amorphous SiO2 with 1.4 free OH per nm², etch step (*O)SiF3 + HF(g) → *OH + SiF4(g) (HF breaking the last Si-O back bond; once the site has reacted with 2 HF), at the Si that starts bonded to F at 1.56, F at 1.57, F at 1.58 and O at 1.59 Å, whose 1.59 Å bond breaks, 1.45 nm² cell by rev-vdW-DF2//r2SCAN+rVV10 (remark: not checked against measurements; one patch of a glass that a learned potential made; one site of one small amorphous model; the surface is metastable, as it has a lower form) → E_ads of the reactant (negative if bound) -0.44 eV, ΣE(isolated products) − ΣE(isolated reactants) -0.02 eV, ΔE_rxn (separated reactants → separated products, best site found) -0.15 eV, E(adsorbed products) − E(separated reactants) -0.19 eV, E_des of the gaseous product 0.16 eV